First-principles data

With TPSS, we obtain for SnSi6Ge7 (space group R3m, no. 160) a volume of 23 Å³/atom.

With PBE, we obtain for HgZnSeTe (space group R3m, no. 160) (+2% [11-20] uniaxial strain) a volume of 30 Å³/atom.